First-principles data

crystal & symmetry & system & method & remark & result & expt. \\
\hline
tetragonal Co1 Ge1 Mn1 & I4mm, No. 107 & - & HSE06 & doubtful: it relaxed to a cell whose proportions differ from the given one's by over 8% & total magnetic moment per atom 2.0 μ_B/atom & Co1 Ge1 Mn1 (TiNiSi type, Pnma): saturation moment per atom 1.38 μB \\
Sc3Rh4Zn & R-3m & - & PBEsol & - & unit cell dimension a 4.436 Å; c lattice constant 21.69 Å; density 8.248 g/cm³; average nearest-neighbor distance 2.655 Å & - \\
triclinic C$_{15}$H$_{10}$O$_{2}$ & P-1, No. 2 & - & SCC-DFTB+LJ (tight binding) & - & computed energy band gap 2.3 eV & - \\
AuSn4P2 & C2/m & - & HSE06 & - & DOS within ~0.2 eV of E$_{F}$ 0.254 states/eV per atom & - \\
C3H3N7O3 & P-1 & +1.6% biaxial strain in the (100) plane & LDA & - & direction-averaged hole mass m$_{h}$ (harmonic mean) 4.947 mₑ & - \\
rhombohedral Co1 Mg1 Ni3 O8 & R-3m, No. 166 & - & r²SCAN & - & DOS within ~0.4 eV of E$_{F}$ 0.658 states/eV per atom; modulus of rigidity (Hill average) 66.18 GPa; E$_{Hill}$ 167.3 GPa; C$_{11}$ 336.0 GPa; C$_{12}$ 113.0 GPa; C$_{13}$ 48.39 GPa & - \\
rhombohedral ordered Ge$_{0.8125}$Si$_{0.1875}$ & R3m, No. 160 & - & WC & doubtful: it includes the strain energy of another functional's geometry & formation energy 0.0 eV per atom & - \\
SrPbHf2O6 & Pmma & Pmma order with 67% unlike pairs & HSE06 & - & reflectance (589 nm) 13.80 %; index of refraction n for 589 nm light 2.182; extinction coefficient k at 589 nm 0.000; index of refraction n for 193 nm light 2.964; extinction coefficient k at 193 nm 1.283 & - \\
MgCd2Zn2O5 & Cm & - & PET-OMat-S (machine-learned potential) & - & lowest q = 0 optical phonon frequency ν$_{opt}$ (minus sign if imaginary) 57.44 1/cm & - \\
Cd6S2Se3Te & Cm & +1.6% biaxial strain in the (001) plane & SCAN+rVV10 & - & computed energy band gap 0.7 eV & - \\
tetragonal Au4 Fe1 Mn1 Zn2 & P4/mmm, No. 123 & - & PET-OMat-S (machine-learned potential) & - & K$_{0}$ 119 GPa & - \\
CaCuO2 & P4/mmm & - & BLYP & - & cell volume per atom 13 Å^3/atom & - \\
CoAsO4 & P2/m & - & rev-vdW-DF2 & - & formation energy -1.2 eV per atom & - \\
rhombohedral Br6 Cd1 Ti1 & R-3, No. 148 & - & PET-OMAD-S (machine-learned potential) & without LO-TO splitting & ω$_{max}$(Γ) 226 1/cm & - \\
monoclinic ordered Mg$_{0.5}$Cd$_{0.25}$Zn$_{0.25}$O & Pm, No. 6 & uniaxial [100] strain of +0.8% & PBEsol & - & cell volume per atom 13 Å^3/atom & - \\
VW4C3 & I4/mcm & - & PET-OMAD-S (machine-learned potential) & - & cell volume per atom 11 Å^3/atom & - \\